Calculated properties

With HSE06+D3, we obtain for MgCd2ZnGe4N8 (P1) an E_f of -0.30 eV/atom.
With r2SCAN, we obtain for Hf2Ru5Ga2 (Cmcm) an E_f of -0.52 eV/atom.
With r2SCAN, we obtain for Ni25ZrY4 (#65) an E_f of -0.29 eV/atom.
In the lab, CdTe (F-43m) shows a formation enthalpy of -92.5 kJ/mol (single crystal, 298 K). With r2SCAN+rVV10, we obtain for CdTe (cadmium telluride) (#223) an E_f of -0.36 eV/atom.
With r2SCAN+rVV10, we obtain for Pt14Te13 (R3) an E_f of -0.29 eV/atom.
Calculations on CuSr2SiI (#194) with r2SCAN+rVV10 yield an E_f of -0.97 eV/atom.
With r2SCAN, we obtain for SnInPt (#127) an E_f of -0.40 eV/atom.
Calculations on Zr3La2Na (#164) with r2SCAN yield an E_f of 0.16 eV/atom.